We ran PBEsol on NiPd3Ti4 [Cm] and found that its average bond length from Ni to its 11 closest atoms is 2.707 angstrom and its average bond length from Pd to its 11 closest atoms is 2.720 angstrom.